Computed values

Q: What does GFN1-xTB (tight binding) give for SiGe (#156)?
A: The mean atomic volume is 23.1 Å³/atom.

Task: estimate the PBEsol result for GeSiAs2O (#9) (-3.6% equibiaxial strain in (100)).
Answer: mean atomic volume 19.1 Å³/atom

Q: What does GFN1-xTB (tight binding) give for Sn5SiGe6 (#156) (-3% equibiaxial strain in (11-20))?
A: The mean atomic volume is 26.8 Å³/atom.

Task: estimate the PBE result for CaAg2ZrTe4 (#35).
Answer: mean atomic volume 29.0 Å³/atom

Task: estimate the PBEsol result for CdSnSbBi (R3m).
Answer: mean atomic volume 35.6 Å³/atom

Task: estimate the LDA result for MnCoB2 (I-4m2).
Answer: mean atomic volume 7.7 Å³/atom

Q: What does PBE give for In2S (indium(I) sulfide) (#224)?
A: The mean atomic volume is 47.4 Å³/atom.

Q: What does PBE+D3(BJ) give for In2GaAlS6 (#146)?
A: The mean atomic volume is 19.8 Å³/atom.

Q: What does SevenNet-0 (machine-learned potential) give for Li2TaNbO6 (R-3) (+1% uniaxial strain along [1-100])?
A: The mean atomic volume is 11.1 Å³/atom.

Task: estimate the PET-MAD-S 1.6 (machine-learned potential) result for PtZnSe2 (#12).
Answer: mean atomic volume 20.6 Å³/atom

Q: What does SevenNet-0 (machine-learned potential) give for InAlO3 (#161) (+2.25% equibiaxial strain in (0001))?
A: The mean atomic volume is 10.9 Å³/atom.

Task: estimate the PBE result for Ge2ZrTiO6 (P4/mmm).
Answer: mean atomic volume 12.9 Å³/atom